{"formula": "Ge-Ge bond cleavage in Ge(GeH₃)(OH)₂-GeH₃ (a cluster model of germanium) by HF₂⁻ in aqueous solution", "case": "1 extra explicit H2O, 1 M etchant, associative mechanism", "xc": "LC-ωPBE-D3(BJ)/SMD//B3LYP-D4", "remark": "this method missed its lab check; with so few waters the separated reactants lie too high, so the etchant seems too reactive", "complexation free energy at 25 °C (reactant complex minus separated reactants) [kJ/mol]": 21.1, "first transition-state free energy referenced to the reactants at infinite separation (germanium–fluorine bond formation, 25 °C) [kJ/mol]": 61.4, "G(first intermediate, adduct) − G(separated reactants) at 25 °C [kJ/mol]": 42.8, "Gibbs free energy of TS2 (Ge–Ge bond cleavage) relative to the separated reactants at 25 °C [kJ/mol]": 131.5, "ΔG of the second intermediate vs. separated reactants (bond broken, new group bound to the center, 25 °C) [kJ/mol]": 130.0, "free energy of the third transition state (2 hydrogen transfers) relative to the isolated reactants at 25 °C [kJ/mol]": 128.4}
{"formula": "cleavage of the W–O bond by aqueous F⁻ in the WO₂(OH)-OWO₂OH cluster model of WO₃", "case": "4 added explicit waters, c(etchant) = 1 mol/L, via initial addition of the new group to the metal", "xc": "ωB97M-V/SMD//B3LYP-D4", "remark": "this method missed its lab check; includes the metal's uptake of water; the metal may hold too few waters; forms with a further bridge, which can be much lower, were left out", "complexation free energy at 25 °C (reactant complex minus separated reactants) [kJ/mol]": -61.0, "Gibbs free energy difference ΔG at 25 °C of transition state 1 (W-F formation accompanied by H transfer) with respect to the sum of the isolated reactants [kJ/mol]": -41.6, "Gibbs free energy of the first intermediate (bond intact, new non-water ligand on the metal) relative to the separated reactants at 25 °C [kJ/mol]": -93.4, "relative free energy of the second transition structure (H transfer) at 25 °C, with the sum of the isolated reactants set to zero [kJ/mol]": -51.1, "ΔG(separated reactants → Int2) at 25 °C, with the bond still intact and a new ligand other than water on the metal [kJ/mol]": -74.5, "free energy at 25 °C of the third activated complex (cleavage of the W-O bond) with the separated reactants taken as zero [kJ/mol]": -55.6}